First-principles data

c-In2O3, Mo at the In position, charge +2, spin 1/2, on the In site with 6 O at a mean 2.19 Å, about C2 symmetry, nucleus: In with 6 O at 2.10 to 2.44 Å, 3.44 Å from the atom with the most spin, mean of 2 alike by PBEsol on HSE06 geometries (remark: the isotropic part lacks core polarization) -> indium-115 isotropic HFC constant 57.2 MHz, b(¹¹⁵In) (A∥ = a + 2b) 0.47 MHz